* Ba3Lu3H2O6F in No. 5: r2SCAN compression modulus 99 GPa
* AgTi12B6O6N6 in No. 189, (0001) surface: r2SCAN E_vac − E_F 3.33 eV